Calculated properties

r²SCAN+rVV10 shifted to the HSE06 gap run on tetradymite (Bi2Te2S) (R-3m) finished: RI at 589 nm (polarization ⊥ c) = 6.29, index of refraction for c-polarized light (589 nm) = 5.28
r²SCAN+rVV10 run on lithium tetraiodoindate (P21/c) finished: B/G ratio = 1.66, speed of sound (longitudinal) = 2.15 km s⁻¹, transverse speed of sound = 1.24 km s⁻¹, average sound speed v_avg = 1.38 km s⁻¹, Debye temperature θD = 122 K, minimum lattice thermal conductivity κ_min = 0.23 W/m-K